Computed values

Formula & Case & Theory & Remark & Equilibrium defect charge state across the full band gap of Si0.75Ge0.25 [e] \\
\hline
interstitial O near the interface of SiO2 on Si0.75Ge0.25(001) strained to Si & 8.5 Å into the Si0.75Ge0.25 from interface 1, bonded to 2 Si at charge 0 & TASK & one site in one model; shallow levels aren't counted & 0.00 \\
a Si vacancy with added 4 H near the interface of HfO2/SiO2 on Si0.75Ge0.25(001) strained to Si & 3.1 Å into the Si0.75Ge0.25 from interface 1, the upper (001) face of Si0.75Ge0.25 against SiO2 & HISS & one site in one model; shallow levels aren't counted & 0.00 \\